formula	symmetry	system	method	remark	result
Cu2SnTe3	Imm2	+3% biaxial strain parallel to (010)	HSE12s	doubtful	calculated E_g^dir 0.336 eV
Ti4WIr3	I4/mmm	-	r²SCAN	-	atomic volume 15 Å3/atom
AlB2N3	P3m1	under an applied pressure of 3 GPa	r2SCAN0	-	atomic volume 7 Å3/atom
Pb2Cd2S3Te	Pm	uniaxial strain ∥ [010]: +4.5%	SevenNet-0 (machine-learned potential)	-	atomic volume 32 Å3/atom
SbNbO4	Cmc2_1	+0.8% biaxial strain parallel to (001)	HSE	-	lowest zone-centre optic mode frequency (negative when imaginary) 64.77 cm-1
Ta3Mo2Co	P4/mmm	-	PET-OMat-S (machine-learned potential)	-	atomic volume 16 Å3/atom
ordered In0.25Al0.75As	Pm	lattice parameters set to InAl3P4 values	GGA-PBEsol	doubtful	effective mass of electrons 0.30 m0
RbCaSbCl6	P312	-	GGA-PBEsol	without LO-TO splitting	highest Γ-point phonon frequency 255 cm-1